Nb₃AsTe₃ in P6₃/m, no. 176 by r²SCAN+rVV10 => shear modulus 50 GPa, Young's modulus 123 GPa
AgCuZnSnSe4 in I-4 by r²SCAN+rVV10 => shear modulus 20 GPa, Young's modulus 54 GPa
Sc₂SbTe in R3̄m, no. 166 by r²SCAN => shear modulus 40 GPa, Young's modulus 101 GPa
ScMoSi in Pnma, no. 62 by r²SCAN => shear modulus 93 GPa, Young's modulus 230 GPa
K₂TlGdI₆ in C2, no. 5 by r²SCAN+rVV10 => shear modulus 4 GPa, Young's modulus 10 GPa
Zr₃GaO in Cmcm, no. 63 by r²SCAN => shear modulus 78 GPa, Young's modulus 199 GPa
Ti₄S in P2/c, no. 13 by r²SCAN => shear modulus 51 GPa, Young's modulus 134 GPa
MgAg₅Hg₂ in Pbam, no. 55 by r²SCAN+rVV10 => shear modulus 24 GPa, Young's modulus 65 GPa